Calculated properties

| Formula | Space group | System | Functional | Remark | Result |
|---|---|---|---|---|---|
| wurtzite GaN with 25% Sc on the cation sublattice | - | (0001) film at +1% biaxial strain, one quasi-random Ga36Sc12N48 cell | r2SCAN+rVV10 | - | effective CN of Ga 4.0; average length of bonds to Ga 1.963 angstrom; effective CN of Sc 4.0; average length of bonds to Sc 2.085 angstrom; effective CN of N 3.9; average length of bonds to N 1.986 angstrom |
| transition state of the gas-phase ligand exchange Cu(Me-amd) + BH3 → CuH + BH2N(C(CH3)(NCH3))(CH3) | - | singlet path, step 2 of 2; Me-amd: N,N'-dimethylacetamidinate | ωB97X-D3(BJ) | - | magnitude of the imaginary vibrational frequency 274 cm^-1; additional inter-reactant Cu–B bond distance 2.15 angstrom; Mayer bond order of the additional Cu–B bond between the two reactants 0.48; Hirshfeld partial charge summed over the first reactant's atoms 0.34 e |
| substitutional Ni impurity at a lattice site 1.9 Å beneath the (100) surface of Pd | - | - | RPBE on rescaled rev-vdW-DF2 geometries | the same calculation in rev-vdW-DF2 missed its lab check on pure metals | substitution energy E_sub (Ni from FM bulk Ni, Pd to bulk Pd) 0.18 eV |
| Ga₂O₃ in the amorphous phase | - | O atom (neighbours Ga at 1.85 Å (which has 3 O), Ga at 1.87 Å (5 O), Ga at 1.99 Å (6 O); 2.9 Å from the defect) at an O vacancy holding one H (charge 0; as H on metal; the missing O was bonded to 3 Ga; nearest metals Ga at 1.6 Å, Ga at 1.8 Å, Ga at 2.0 Å, Ga at 3.2 Å and Ga at 3.4 Å) | r2SCAN | a learned potential made the glass; this form is never the stable one in HSE06 | s-channel spin population in the atom's projector augmented-wave sphere 0.006 electrons; np↑ − np↓ within the atomic PAW sphere 0.062 electrons |
| InGaZnO₄ in the amorphous phase | - | O atom (neighbours Zn at 2.02 Å (which has 4 O), Zn at 2.04 Å (4 O), In at 2.06 Å (5 O), In at 2.16 Å (6 O)), defect-free, quenched sample 4, 1 eV broadening, energy scale calibrated to ZnO's measured peak | LAK with a full core hole on r2SCAN geometries | not checked against measurements; a learned potential made the glass | cross section at the 1st of 3 maxima in the O K-edge NEXAFS spectrum 0.98 Mb; maximum cross-section σ_max of O K-edge absorption peak 2 of 3 0.79 Mb; O K-edge XANES peak cross-section (peak 3 of 3) 0.68 Mb |
| beta-Si₃N₄ | P6₃/m, #176 | vacancy–Ti complex (VN–TiSi), charge -3, spin 1, on the N site with 3 Si at a mean 1.74 Å, about Cs symmetry, nucleus: Si with 4 N at 1.66 to 1.76 Å, 3.3 Å from the atom with the most spin | DD-PBE0 on HSE06 geometries | the ground state is unsure | Voronoi spin population of the atom 0.005 electrons |
| bare TiN(100) | - | RuO4 adsorbed on a full inhibitor layer of thiophene (bound by thiophene → C4H3S* + ½ H2; 3.9 per nm²), less one molecule per cell,, 1.78 nm² cell | r2SCAN+rVV10 | - | minimum interatomic distance between O of the adsorbed molecule and Ti of the substrate surface 1.76 angstrom; vertical position of the precursor's Ru atom relative to the topmost non-hydrogen atom of the unperturbed layer, positive above -1.1 angstrom; Bader charge of the adsorbate -1.53 e |
| free-standing 2H-MoTe₂ monolayer with Pt at the Te site | - | - | rev-vdW-DF2 | such values missed their lab check | trap level Et − Ev (-1/-2) 1.75 eV; trap depth Ec − Et (-1/-2) -0.64 eV; ε(-1/-2) − E_vac -3.33 eV |
| amorphous 2:1:3 indium-gallium-zinc oxide | - | O atom (neighbours Zn at 1.94 Å (which has 4 O), Zn at 2.02 Å (4 O), In at 2.05 Å (5 O); 2.37 Å from the defect) at interstitial H (charge -1; as H on metal; nearest metals Zn at 1.6 Å, Zn at 1.9 Å, Zn at 2.1 Å, Zn at 2.3 Å and Zn at 3.0 Å) | r2SCAN ΔSCF | not checked against measurements; a learned potential made the glass; usually not the lowest form at this charge; without the cell's charged background, about 0.2 eV higher per unit of positive charge | EB(O 1s) − ⟨EB(O 1s, defect-free film)⟩ -0.55 eV |
| OH-terminated a-MoO₃ (4.1 OH/nm²) as a model for molybdenum native oxide | - | reaction Ru(tmm)(CO)3 → Ru(tmm)(CO)2* + CO (Ru(tmm)(CO)3 = tricarbonyl(trimethylenemethane)ruthenium) at a full inhibitor layer of acetic acid (bound by AcOH + OH* → C2H3O2* + H2O; 4.1 per nm²), 1.46 nm² cell | r2SCAN+rVV10 | not checked against measurements; from a constrained structure, not a true saddle; one patch of a glass that a learned potential made; the reference layer relaxed to a lower form | ΔE‡ relative to the separated reactants 1.20 eV; ΔETS, inhibited minus uninhibited surface, each at its best site 0.05 eV |
| sinoite (Si₂ON₂) | - | S replacing O (SO) | HSE06 | - | nearest-neighbor S-Si distance (charge state +1) 2.16 angstrom; off-center distance of the S dopant, charge state +1 0.81 angstrom; nearest-neighbor S-Si distance (charge state 0) 2.09 angstrom; off-center distance of the S dopant, charge state 0 0.75 angstrom; nearest-neighbor S-Si distance (charge state -2) 2.18 angstrom; off-center distance of the S dopant, charge state -2 1.67 angstrom |
| polar orthorhombic (Pca21) HfO₂ with Si on 6.25% of the cation sites | - | (111) film at +1% biaxial strain, one quasi-random Hf30Si2O64 cell, uniform polarization reversal with the polar and spacer layers swapping roles | LDA | the same calculation in r2SCAN+rVV10 missed its lab check; real films switch at far lower fields | intrinsic coercive field from max. dE/dP along the path, forward switching 12.7 MV/cm; intrinsic coercive field from max. dE/dP along the path, backward switching 12.7 MV/cm |
| clean (111) surface of platinum | - | O atom (in CO; bonded to C) of the adsorbed product of the step Mo(CO)6 → Mo(CO)5* + CO*, coverage 0.94 per nm² | r2SCAN ΔSCF on r2SCAN+rVV10 geometries | its lab check passed, but had no case like this; the program warned about the relaxation's electronic state; the product may have lower forms | binding energy of the O 1s photoemission line (zero at the Fermi level, calibrated using one measured line) 530.31 eV |
| gaseous Zr(NMe2) | - | name: (dimethylamido)zirconium | PBE0-D3(BJ)//ωB97X-D3(BJ) | a ground state's spin is unsure | Eel(quartet) − Eel(doublet) -0.01 eV |
| reaction CH₃CH(CH₃)NCHCHO* + O* → CH₃CH(CH₃)NCHCO* + OH* on the Ni(111) surface | - | - | r2SCAN+rVV10//rev-vdW-DF2 | the same calculation in rev-vdW-DF2 missed its lab check | activation energy Ea (reference: reactants adsorbed separately) 1.14 eV |
| amorphous 10:1:1 indium-gallium-zinc oxide | - | O atom (neighbours In at 2.08 Å (which has 5 O), In at 2.17 Å (5 O), In at 2.31 Å (6 O), In at 2.42 Å (6 O); 2.47 Å from the defect) at an O vacancy (charge +2; the missing O was bonded to 4 In; nearest metals In at 2.3 Å, In at 2.4 Å, In at 2.4 Å, In at 2.8 Å and In at 3.4 Å) | r2SCAN | not checked against measurements; a learned potential made the glass; without the cell's charged background, about 0.2 eV higher per unit of positive charge; with the core hole its sign may differ | O 1s binding energy shift in the initial-state approximation, relative to the O mean in the pristine film 0.19 eV; change in the atom's initial-state O 1s binding energy on introducing the defect 0.52 eV |
| zinc-blende ZnS | F-43m | Sn on Zn's site, net spin 0 μB at charge +2 and 1 μB at charge +1 | r2SCAN | such values missed their lab check | free-to-bound emission linewidth at 0 K (electron capture in charge state +2) 0.36 eV; PL band width W(0 K) for hole capture by the +1 state 0.32 eV |
| gas-phase reaction Sn(OEt)4 → Sn(OEt)3 + OEt | - | - | a collision-limit estimate on ωB97M-V//PBE0-D3(BJ) | not checked against measurements | maximum possible log10 k∞ at 200 °C, k∞ in s⁻¹ -13.1; maximum possible log10 k∞ at 300 °C, k∞ in s⁻¹ -7.0; maximum possible log10 k∞ at 400 °C, k∞ in s⁻¹ -2.7 |
| gas-phase reaction SiH3(OPh) → SiH3 + OPh | - | - | ωB97M-V//PBE0-D3(BJ) | not checked against measurements | bond dissociation enthalpy (BDE) at 298 K 390.0 kJ/mol; Gibbs free energy of reaction at 298 K and 1 bar 341 kJ/mol; Gibbs free energy of reaction at 500 K and 1 bar 306 kJ/mol; Gibbs free energy of reaction at 700 K and 1 bar 272 kJ/mol |
| GaAl7N8 | Cm | interstitial Fe, an ordered alloy, with the pure elements as reservoirs | HSE06 | a lower state may be missing; a hybrid suits this metal reservoir poorly; not checked against measurements | midgap formation energy 5.13 eV; stable charge state q at midgap EF 1 e; defect formation energy at the valence band maximum (q = +3) 0.32 eV; defect formation energy at the valence band maximum (q = +2) 0.56 eV; defect formation energy at the valence band maximum (q = +1) 2.51 eV; defect formation energy at the valence band maximum (q = 0) 6.50 eV |
| free pair of neutral hydrogen and gold atoms | - | lowest electronic state found, classical scattering by the repulsive part of the potential, by centre-of-mass energy | scalar-relativistic r2SCAN | not checked against measurements | transport cross section at 100 eV 1.17 Å²; transport cross section at 300 eV 0.597 Å²; transport cross section at 1000 eV 0.235 Å²; transport cross section at 3000 eV 0.0868 Å² |
| Σ21 (4-21)[11-2] symmetric tilt grain boundary in rock-salt HfN | - | - | r2SCAN | not checked against measurements | work of separation W_sep to relaxed, clean crystal surfaces 2.90 J/m²; work of separation of the perfect crystal along the grain boundary planes 4.66 J/m² |
| unsupported (100) nanosheet comprising 8 cationic layers of t-ZrO₂ (P42/nmc) | - | indexed on a 3.6 × 3.6 × 5.2 Å cell, with 1 HCl taken up on each face per 37 Å² cell | r2SCAN+rVV10 | not checked against measurements | surface formation energy (mean of both faces, relative to the crystal and free HCl at 0 K) 0.7 J/m²; energy with respect to the bulk monoclinic (P21/c) phase and isolated HCl at 0 K 269.4 meV per cation; bulk energy of the parent phase with respect to monoclinic P21/c bulk 60.9 meV per cation |
| GaN | P6₃mc, #186 | inversion boundary (IDB* model) with (112̄0) boundary plane, repeated every 30 Å | TASK on r2SCAN geometries | not checked against measurements; a shift away from the gap comes only from the repetition | theoretical BGN -0.003 eV; valence band maximum relative to that of the perfect crystal 0.017 eV; CBM shift relative to the perfect crystal 0.020 eV |
| gaseous TaF4(OtBu) | - | name: (tert-butoxo)tetrafluorotantalum | binary-encounter-Bethe (BEB) theory on Hartree-Fock orbitals with an ωB97M-V threshold | not checked against measurements; Hartree-Fock's electronic state may differ from DFT's | ⟨σ_ion v⟩ for Maxwellian electrons at kT_e = 2 eV 9.9e-17 m³/s; ⟨σ_ion v⟩ for Maxwellian electrons at kT_e = 3 eV 1.2e-15 m³/s; ⟨σ_ion v⟩ for Maxwellian electrons at kT_e = 5 eV 1.2e-14 m³/s; ⟨σ_ion v⟩ for Maxwellian electrons at kT_e = 10 eV 8.4e-14 m³/s |
| NbN | P-6m2 | interstitial Co | r2SCAN | - | Bader charge on Co -0.28 e; μ(Co) 0.0 μB; defect relaxation volume 13.4 Å3; shortest cobalt-nitrogen distance 1.86 angstrom; shortest cobalt-niobium distance 2.34 angstrom |
| bixbyite In₂O₃ | - | Na replacing In (NaIn), charge -2, on the In site with 6 O at 2.18 Å | r2SCAN | - | q_Bader(O) averaged over 6 atoms 2.3 Å from the defect center -1.29 e; q_Bader(In) averaged over 6 atoms 3.3 Å from the defect center 1.93 e; q_Bader(In) averaged over 3 atoms 3.8 Å from the defect center 1.92 e |
| bare copper(111) | - | reaction [C5H7O2]* + Hf(NEtMe)4 → NEtMe* + [C5H7O2]Hf(NEtMe)3* (Hf(NEtMe)4 = tetrakis(ethylmethylamido)hafnium) at a full inhibitor layer of acetylacetone (enol) (bound by Hacac → C5H7O2* + ½ H2; 2.7 per nm²), 1.48 nm² cell, gas at 10 Pa | transition-state theory on r2SCAN+rVV10 | not checked against measurements; from a constrained structure, not a true saddle; with estimated vibrations | log10 of the attempt frequency for reaction from the adsorbed state in s⁻¹ at 250 °C 13.1; log10(k/s⁻¹) from the adsorbed state at 250 °C 3.9 |
| lone Pd atom on a substrate-free pristine InSe single layer | - | - | RPBE on r2SCAN+rVV10 geometries | not checked against measurements | Eb for penetration through the sheet, from the most stable site 1.40 eV |
| dissociative ionization of gaseous VO(OH)₂ by electron impact to give VO(OH) + OH⁺ + 2 e⁻ | - | - | PBE0-D3(BJ)//ωB97X-D3(BJ) | not checked against measurements | Eth (thermochemical, 0 K) 17.55 eV |
| N-decorated O vacancy near the interface of amorphous SiO₂ on amorphous InGaZnO₄ (interface model 2) | - | 2.3 Å into the amorphous InGaZnO4 from interface 1 | HISS | one site in one model; shallow levels aren't counted; includes a wider rearrangement of the stack | lowest-formation-energy charge state with the Fermi level at the valence band edge of amorphous InGaZnO₄ 3 e; most stable charge state when EF lies at the CBM of a-InGaZnO₄ -1 e |
| gaseous PMe2(OH) | - | - | PBE0-D3(BJ) | - | R(P-C), central atom-ligand 1.829 angstrom; R(P-O), central atom-ligand 1.664 angstrom; partial charge on the central P from IAO population analysis 0.81 e; Q_Bader of the central P 1.81 e |